Computed values

AlF7MgNa2 weberite was studied in r2SCAN, where its bulk elastic modulus equals 72 GPa.

the Sr-Zn-Bi compound Sr5Zn2Bi (I4/mcm) was studied in r2SCAN, where its elastic constant C11 equals 39.7 GPa, its elastic constant C12 equals 10.7 GPa, its elastic constant C13 equals 24.2 GPa, its elastic constant C33 equals 25.2 GPa, its elastic constant C44 equals 20.4 GPa and its elastic constant C66 equals 12.0 GPa.